[HSE06] sapphire (aluminum oxide), complex of a hafnium substitutional on aluminum and a hafnium substitutional on aluminum, charge +1, spin 1/2, about D3 symmetry, nucleus: O with 3 Al at 1.85 to 2.00 Å and 1 Hf at 2.01 Å, 2.01 Å from the atom with the most spin, mean of 6 alike: oxygen-17 hyperfine interaction tensor eigenvalue closest to zero = 0.96 MHz, intermediate-magnitude principal value of the ¹⁷O hyperfine tensor = 1.14 MHz, ¹⁷O A-tensor eigenvalue of largest magnitude = -4.92 MHz, core-polarisation term of the isotropic ¹⁷O HFCC = 0.94 MHz
[harmonic transition-state theory on optB88-vdW//rev-vdW-DF2] surface reaction CHNC(a) → CH(a) + CN(a) on (Sc,Si)-terminated ScSi(010) in the c < a < b axis convention (remark: the same calculation in rev-vdW-DF2 missed its lab check on barriers): base-10 logarithm of the forward reaction rate constant in s⁻¹ at 200 °C = 4.5, base-10 logarithm of the forward reaction rate constant in s⁻¹ at 300 °C = 6.0, base-10 logarithm of the forward reaction rate constant in s⁻¹ at 400 °C = 7.1, log10 of the backward rate constant in site⁻¹ s⁻¹ at 300 °C and unit coverages = -5.0
[rev-vdW-DF2] SiH3SiHSiH3 adsorbed on Si-terminated Mo3Si(110) precovered with 3.7 N(CH3)2 per nm², 1.35 nm² cell (remark: this method missed its lab check on clean surfaces; the layer rearranges into a higher form than its reference, and a lower one may exist; an adsorbate has partly split; the search may have missed a lower arrangement of the layer): ΔE_form (ref. SiH4(g) and H2(g)) = -1.75 eV, change in adsorption energy relative to the clean surface (positive = weaker binding) = 0.35 eV
[r2SCAN ΔSCF on r2SCAN+rVV10 geometries] bare Ta(110), Si atom (bonded to 4 Ta of the surface) of reacted Si2Cl6 (split into ClSi (on Ta), 5 × Cl (on Ta) and Si (on Ta)), coverage 0.81 per nm² (remark: not checked against measurements; other products may be lower): work-function-corrected Si 2p3/2 BE shift (adsorbate-free surface Φ added) relative to Si bonded to 3 Cl and Si in gas-phase Si2Cl6 = -6.57 eV, initial-state contribution to the Si 2p3/2 core-level shift relative to Si bonded to 3 Cl and Si in gas-phase Si2Cl6 (work function of the adsorbate-free surface added) = -3.06 eV, Si 2p3/2 binding-energy shift due to final-state screening (relative to Si with bonds to 3 Cl and Si in Si2Cl6 vapour, after adding the adsorbate-free surface's work function) = -3.51 eV
[ωB97M-V without VV10//ωB97X-D3(BJ)] gaseous NbCl5(thf), name: pentachloro(tetrahydrofuran)niobium (remark: not checked against measurements): mean static electronic polarisability = 25.5 Å^3
[HSE06 on r2SCAN geometries] a-In–Ga–Zn–O with cation ratio In:Ga:Zn = 3:1:1, In atom (bonded to 6 O; 3.24 Å from the defect) at an O vacancy holding one H (charge -1; as H on metal; the missing O was bonded to 2 In and 2 Zn; nearest metals Zn at 1.7 Å, In at 1.9 Å, Zn at 2.2 Å, In at 2.4 Å and Zn at 3.3 Å) (remark: such values missed their lab check, which had only other elements; a learned potential made the glass; it may ionize in a larger cell; metals trap two of the electrons, and in HSE06 such forms are almost never as stable as charge +1; the sign means little, as η is near 1): ¹¹⁵In NMR quadrupolar coupling parameter C_Q = -199 MHz
[r2SCAN on HSE06 geometries] GaAs (gallium(III) arsenide), complex of a vacant gallium site and a tellurium substitutional on arsenic, charge 0, spin 1, about C3v symmetry, nucleus: Ga with 4 As at 2.45 to 2.46 Å, 4.82 Å from the atom with the most spin, mean of 6 alike (remark: the ground state is unsure; probably depends on the cell's size): local spin population from Voronoi analysis = -0.001 electrons
[r2SCAN ΔSCF on r2SCAN+rVV10 geometries] (2×2)-O_fcc/Ir(111) at θ_O = 0.25, Al atom (bonded to C and 2 Cl, and to O of the surface) of intact adsorbed AlMeCl2, coverage 0.98 per nm² (remark: not checked against measurements; at best metastable, as a reacted form is lower): core-level Al 2p3/2 binding-energy shift (relative to Al bonded to C and 2 Cl in gaseous AlMeCl2, after adding the adsorbate-free surface's work function) = -2.45 eV, initial-state part of the Al 2p3/2 shift (relative to Al bonded to C and 2 Cl in gaseous AlMeCl2, after adding the adsorbate-free surface's work function) = -0.40 eV, final-state (screening) part of the Al 2p3/2 shift (relative to Al bonded to C and 2 Cl in gaseous AlMeCl2, after adding the adsorbate-free surface's work function) = -2.05 eV
[PBE0-D3(BJ)//ωB97X-D3(BJ)] the gas-phase dissociative ionization e⁻ + Sb(SiMe3)Cl2 → Sb(SiMe3)Cl⁺ (rearranged) + Cl + 2 e⁻ (remark: not checked against measurements): thermochemical reaction threshold ΔE(0 K) = 10.68 eV
[r2SCAN] non-crystalline Ga-Zn oxide of metal composition Ga:Zn = 1:5, O atom (bonded to 4 Zn; 3.30 Å from the defect) at an O vacancy (charge 0; the missing O was bonded to 1 Ga and 2 Zn; nearest metals Zn at 1.6 Å, Zn at 1.6 Å, Ga at 2.4 Å, Zn at 2.7 Å and Zn at 2.8 Å) (remark: such values missed their lab check; a learned potential made the glass): ¹⁷O quadrupole coupling C_Q (eQV_zz/h) = 2.41 MHz, EFG asymmetry parameter η = 0.58
[ωB97X-D3(BJ)] ligand redistribution SnHCl(g) + SiH4(g) → SnH2(g) + SiH3Cl(g): r(Sn–Cl) of the reacting bond in the first reactant = 2.36 Å, Mayer bond order of the reacting Sn-Cl bond in the first reactant = 0.99, first reactant's Hirshfeld charge on tin = 0.39 e, Si–H interatomic distance for the bond undergoing reaction in the second reactant = 1.48 Å, Mayer bond order (MBO) of the reactive Si–H bond in the second reactant = 0.96, Hirshfeld atomic charge q(Si) in the second reactant = 0.29 e
[r2SCAN molecular dynamics] hydroxylated monoclinic HfO2(-111), with 2.3 terminal OH and 2.3 bridging OH per nm², after 4.6 exchanges per nm² of OH for F, one impact of a neutral 50 eV Ar atom, incident along the normal, aimed at a point 0.1 Å from the highest Hf atom, on a line that passes 1.88 Å from F 0.6 Å above the top and 0.10 Å from Hf 0.4 Å below the top, slab at 0 K, depths below the host's highest atom, negative above it (remark: the pseudopotentials make the closest collision's repulsion too high; one trajectory, not a mean): projectile kinetic energy Ek at time 0.8 fs = 50.02 eV, projectile kinetic energy Ek at time 5 fs = 50.06 eV, projectile kinetic energy Ek at time 9.2 fs = 50.06 eV, projectile kinetic energy Ek at time 13.4 fs = 49.40 eV, projectile kinetic energy Ek at time 17.7 fs = 41.38 eV, projectile kinetic energy Ek at time 22.7 fs = 1.62 eV
[HSE06 on r2SCAN geometries] a-In–Ga–Zn–O with cation ratio In:Ga:Zn = 1:4:1, Ga atom (neighbours O at 1.81, 1.82, 1.89 and 1.90 Å; nearest metal In at 2.85 Å; 6.15 Å from the defect) at an O vacancy holding one H (charge 0; as H on metal; the missing O was bonded to 3 Ga; nearest metals Ga at 1.8 Å, Ga at 2.1 Å, Ga at 2.3 Å, Zn at 2.8 Å and Ga at 3.1 Å) (remark: not checked against measurements; a learned potential made the glass; this method's Ga and In couplings were 30 to 70% too small in two measured radicals; the isotropic part lacks core polarization; this form is never the stable one in HSE06): isotropic hyperfine coupling a_iso of gallium-69 = 152 MHz, ⁶⁹Ga principal hyperfine coupling (smallest in magnitude) = 148 MHz, intermediate-magnitude principal value of the ⁶⁹Ga hyperfine tensor = 148 MHz, largest-magnitude principal value of the ⁶⁹Ga hyperfine tensor = 160 MHz
[HSE06] argutite (germania), manganese substitutional on germanium, charge 0, spin 3/2, about D2h symmetry, nucleus: Ge with 6 O at 1.87 to 1.91 Å, 3.43 Å from the atom with the most spin, mean of 4 alike (remark: the isotropic part lacks core polarization): ⁷³Ge hyperfine principal value A1 (ordered by increasing magnitude) = -0.81 MHz, ⁷³Ge principal hyperfine coupling constant of intermediate magnitude = -0.81 MHz, largest-magnitude principal value of the ⁷³Ge hyperfine tensor = -1.08 MHz
[HSE06] α-quartz silicon dioxide (P3221, #154), complex of a lithium interstitial defect and a magnesium substitutional on silicon, net spin 2 μB at charge +1 and 1 μB at charge 0 (remark: the spin is unsure): ε(+/0) − Ev = 1.15 eV, Ec − ε(+/0) = 6.67 eV
[LAK ΔSCF on r2SCAN geometries] low-density amorphous InGaZnO4 (5.24 g/cm³), O atom (of those within 4 Å) whose 1s level changes most at an O vacancy holding two H (charge 0) (remark: not checked against measurements; a learned potential made the glass; some sites include a lasting rearrangement of the glass): ΔEB(O 1s) relative to the O average in the defect-free film (mean of 9 sites) = 0.10 eV, O 1s core-level binding energy shift relative to the O average in the defect-free film (minimum over 9 sites) = -0.90 eV, XPS binding-energy shift of O 1s from the oxygen average in the defect-free film (highest value among 9 sites) = 0.85 eV, 1σ of the O 1s CLS (N = 9 sites) = 0.51 eV
[HSE06 on r2SCAN geometries] amorphous In-Ga-Zn oxide (In:Ga:Zn = 4:1:1), In atom (neighbours O at 2.12, 2.13, 2.15, 2.16 and 2.19 Å; H at 1.94 Å; nearest metal In at 2.98 Å; 1.94 Å from the defect) at an O vacancy holding one H (charge +1; as H on metal; the missing O was bonded to 4 In; nearest metals In at 2.1 Å, In at 2.3 Å, In at 2.5 Å, In at 2.6 Å and Ga at 3.3 Å) (remark: such values missed their lab check, which had only other elements; a learned potential made the glass): ¹¹⁵In NMR quadrupolar coupling parameter C_Q = -114 MHz, EFG asymmetry parameter η = 0.79
[r2SCAN-D4//ωB97X-D3(BJ)] VOCl3 + SiH2Cl2 → V(SiH2ClO)Cl4 (addition, gas phase) (remark: not checked against measurements): activation enthalpy ΔH‡ at 298 K for the singlet pathway from isolated reactants = 98.1 kJ mol⁻¹
[r2SCAN with a full core hole] non-crystalline Ga-Zn oxide of metal composition Ga:Zn = 2:1, O atom (of those within 4 Å) whose 1s level changes most at an O vacancy (charge +2) (remark: such values missed their lab check; a learned potential made the glass; some sites include a lasting rearrangement of the glass): O K-edge XAS onset shift vs. the same atom without the defect (mean of 34 sites) = 0.01 eV, ΔE_onset (O K-edge XAS, same atom with defect minus without, min over 34 sites) = -1.34 eV, highest value over 34 sites of the oxygen K-edge X-ray absorption onset shift, referenced to the same atom without the defect = 0.67 eV, SD (1σ) of the shift in O K-edge XANES onset energy over 34 sites = 0.44 eV, shift in the O K-edge absorption threshold from that of the same atom with no defect, average of the 14 sites with bonds to 2 gallium and 1 zinc atoms = -0.02 eV, shift in the O K-edge absorption threshold from that of the same atom with no defect, average of the 3 sites with bonds to 2 gallium and 2 zinc atoms = 0.41 eV
[r2SCAN] non-crystalline In-Ga oxide of metal composition In:Ga = 1:5, In atom (bonded to 6 O; 3.52 Å from the defect) at interstitial H (charge -1; as H on metal; nearest metals Ga at 1.5 Å, Ga at 2.2 Å, Ga at 2.6 Å, Ga at 3.2 Å and Ga at 3.3 Å) (remark: such values missed their lab check, which had only other elements; a learned potential made the glass; usually not the lowest form at this charge): ¹¹⁵In NMR quadrupolar coupling parameter C_Q = 195 MHz, EFG asymmetry parameter η = 0.48
[HSE06-D3(BJ)//r2SCAN+rVV10] (110)-oriented silicon in which every top surface atom carries one H atom, etch step (*Si)(*SiH)Si(OH)2 + H2O2(g) → (*Si)Si(OH)3 + *SiH(OH) (H2O2 breaking the Si-Si chain bond; once the site has reacted with 1 H2O), 1.25 nm² cell (remark: its k-points omit Γ, so the gap may be too wide): calculated Eg of the thin slab before reaction, surface states included = 2.48 eV, slab HOMO energy vs. vacuum before the reaction step = -5.43 eV, position of the slab's lowest empty level prior to reaction, with the vacuum level set to zero = -2.95 eV, calculated gap between the highest occupied and lowest unoccupied levels of the thin slab, surface states included, after the step and loss of any gaseous product = 2.50 eV, highest occupied energy level of the slab relative to vacuum after the reaction step and removal of any gaseous product = -5.43 eV, lowest unoccupied eigenvalue of the reacted slab, referenced to the vacuum level, with no gas-phase products present = -2.93 eV
[harmonic transition-state theory on RPBE//rev-vdW-DF2] the reaction HCHO* → CH2* + O* on Mo(110) precovered with 2.3 acac per nm², 1.75 nm² cell, acac: acetylacetonate (remark: the layer rearranges into a lower form than its reference; the layer has a lower arrangement that the search missed): log10 of the backward rate constant in site⁻¹ s⁻¹ at 300 °C and unit coverages = -8.3
[ωB97M-V/SMD//B3LYP-D4] oxidation in aqueous solution of the Si-Si bond in SiH2-Si on an edge of a ten-silicon-atom cage capped with H, mimicking a (100) face, by H2O2 together with NH3, 3 further explicit waters, etchant at 1 mol/L, its parts already together, multistep oxidation (remark: this method missed its lab check): overall free-energy barrier ΔG‡ (25 °C, largest climb from the reactants or any earlier minimum) = 82.9 kJ mol⁻¹, log10 k (Eyring, per bond, k in s⁻¹, 25 °C, 1 M preassociated etchant) = -1.7
[optB88-vdW on rev-vdW-DF2 geometries] bare β-Ga2O3(010), ordered monolayer of the thiol C12H26S (R-SH → RS* + H*, R = dodecyl, H* on a surface anion) (remark: not checked against measurements; the uncoated surface has a lower, rebuilt form; a small difference, which magnifies errors): differential reaction energy per molecule from 1.46 to 2.91 molecules/nm² (negative = favorable) = -3.1 eV